crystal & case & theory & remark & result \\
\hline
a-SiOCN containing 11 at.% H (Si40O40N18C10H14 cell) & reaction Si-O + CH3OH → Si-OCH3 + H-O of one molecule with one Si-O bond, at one 1.68 Å bond picked for a low product, with the attacked Si bonded to 2 O, 1 N and 1 C, and the leaving O to 2 Si at an angle of 153° to the bond & r²SCAN+rVV10 & barely checked against measurements; the glass is a bond-switching model; probably about 0.2 eV too low, to judge by coupled cluster on molecules & transition-state energy (relative to the free gas and the empty glass) 0.69 eV; activation barrier (from the molecule's lowest state beside the bond) 1.45 eV \\
amorphous InGaZnO4 with 6.9 OH per nm² & reaction O-H* + Si2Cl6 → O-Si(SiCl3)Cl2* + HCl (first ligand exchange; SiCl3 = trichlorosilyl), 1.16 nm² cell & rev-vdW-DF2//r²SCAN+rVV10 & r2SCAN+rVV10 missed its lab check on barriers; a barrierless path may exist; a higher saddle may lie on the way; a lower path may exist; one patch of a glass that a learned potential made & transition-state energy (relative to the separated reactants) -0.41 eV; reverse barrier (from the adsorbed products) 0.71 eV \\